Calculated properties

[an optimally tuned hybrid (PBE-based)] RhCuO2 (P63/mmc, no. 194): tuned percentage of short-range HF exchange = 27.2 %, Wannier function spread (tuning orbital) = 0.68 Å²
[an optimally tuned hybrid (PBE-based)] PbCl2-type SnCl2: tuned percentage of short-range HF exchange = 34.5 %, Wannier function spread (tuning orbital) = 1.85 Å²
[an optimally tuned hybrid (PBE-based)] Tl3OBr (P63/mmc, no. 194): tuned percentage of short-range HF exchange = 12.6 %, Wannier function spread (tuning orbital) = 2.49 Å²
[an optimally tuned hybrid (PBE-based)] VZnSrN3 (Cc, no. 9): tuned percentage of short-range HF exchange = 12.3 %, Wannier function spread (tuning orbital) = 1.98 Å²
[an optimally tuned hybrid (PBE-based)] Sb2As2S5I2 (C2, no. 5): tuned percentage of short-range HF exchange = 35.0 %, Wannier function spread (tuning orbital) = 2.82 Å²
[an optimally tuned hybrid (PBE-based)] KSbS2 (C2/c): tuned percentage of short-range HF exchange = 27.3 %, Wannier function spread (tuning orbital) = 2.02 Å²
[an optimally tuned hybrid (PBE-based)] TlCl (Cmcm, no. 63): tuned percentage of short-range HF exchange = 35.1 %, Wannier function spread (tuning orbital) = 1.82 Å²
[an optimally tuned hybrid (PBE-based)] ZrSCl6 (P-1, no. 2): tuned percentage of short-range HF exchange = 50.5 %, Wannier function spread (tuning orbital) = 4.84 Å²